formula & symmetry & functional & largest clamped Pockels coefficient r [pm/V] & largest clamped n³r over the permittivity along the field [pm/V] & clamped n³r in the best direction [pm/V] \\
\hline
Nb3K3RbSbO12 & R-3m, rhombohedral & at 0 K, the Pockels tensor & 0.00 & 0.00 & 0.0 \\